DFT results

According to PBE+rVV10L, rocksalt lanthanum phosphide (under 4 GPa) (remark: doubtful) has a density of states within about 0.2 eV of the Fermi level of 0.116 states/eV per atom.